DFT results

Q: What does r²SCAN+rVV10 give for Po₃Br (P1̄)?
A: The states at the Fermi level is 0.037 per eV per atom.

Task: estimate the DFT-r2SCAN result for scandium cobalt gallium silicide (Sc₃CoGa₃Si₂) (P6̄2m).
Answer: plasma frequency 2.95 eV, rms Fermi velocity 4.59 ×10⁵ m/s, resistivity times mean free path 27.0 ×10⁻¹⁶ Ω m², lowest plasma frequency 2.86 eV, highest plasma frequency 3.11 eV and resistivity times mean free path along best axis 21.5 ×10⁻¹⁶ Ω m²